Calculations on the etch step H(g) → H (on the site's own Si), with none of the surface's bonds parted (the first reaction of H• near the Si-Si chain bond of (*Si)(*SiF)2SiF) on Si(110), with one F on each top Si atom (1.25 nm² cell) with r²SCAN+rVV10 (remark: not checked against measurements) yield a ΔE$_{rxn}$ from isolated reactants to product of -0.74 eV.

Calculations on cyclo[CH$_{2}$CH$_{2}$CH$_{2}$CHCH]* → cyclo[CH$_{2}$CH$_{2}$CHCHCH]* + H* on Si/Ti-terminated Ti$_{5}$Si$_{3}$(0001) with rev-vdW-DF2 (remark: not checked against measurements; the program warned about an electronic state) yield an energy change of the surface reaction, each species adsorbed on its own of -0.85 eV.

Calculations on the surface reaction O$_{2}$(ads) → 2 O(ads) on O-precovered tetragonal WSi$_{2}$(112) (Si termination, 12.9 O/nm²) (slab cell with a surface area of 1.24 nm²) with rev-vdW-DF2 (remark: not checked against measurements; the surface itself rearranges; the layer rearranges into a higher form than its reference, and a lower one may exist; it may split as it lands; may include a further rebuilding of the surface) yield an energy change of the surface reaction, each species adsorbed on its own of -4.22 eV.

Calculations on the reaction N2H4* → NH2NH* + H* on Ru(10-15) precovered with 1.2 dmpd per nm² (1.69 nm² cell, dmpd: 2,4-dimethylpentadienyl) with RPBE//rev-vdW-DF2 (remark: not checked against measurements) yield an energy change of the surface reaction, each species adsorbed on its own of -0.51 eV.

With rev-vdW-DF2, we obtain for the dissociation step *HCOOH → *HCO + *OH on Cl/Rh(211) with 5.6 Cl atoms per nm² already on the surface (slab cell with a surface area of 1.07 nm²) (remark: not checked against measurements) an energy change of the surface reaction, each species adsorbed on its own of 0.32 eV.

Calculations on the reaction HCl* → Cl* + H* on Al-terminated RuAl(100) precovered with 5.6 Cl per nm² (1.07 nm² cell) with RPBE//rev-vdW-DF2 (remark: not checked against measurements; an adsorbed state may be short-lived; the search may have missed a lower arrangement of the layer) yield an energy change of the surface reaction, each species adsorbed on its own of -0.93 eV.

Calculations on the reaction NiCp2* → Ni(Cp)* + (Cp)* on Al-terminated Ni2Al3(10-11) with rev-vdW-DF2 (remark: this method puts whole depositions too far uphill) yield an energy change of the surface reaction, each species adsorbed on its own of -3.15 eV.

Calculations on the reaction Al-O + NH3 → Al-NH2 + H-O of one molecule with one Al-O bond in amorphous LaAlO3 (at one 1.78 Å bond picked for a low transition state, with the attacked Al bonded to 4 O, and the leaving O to 2 Al and 2 La at angles of 99°, 109° and 136° to the bond) with r²SCAN on r²SCAN+rVV10 geometries (remark: the same calculation in r2SCAN+rVV10 missed its lab check on reaction energies; a learned potential made the glass; other bonds change too; the search is unsure in glasses with a metal; includes a lasting rearrangement of the glass) yield an energy of the product minus that of the free molecule plus the empty glass of 0.59 eV.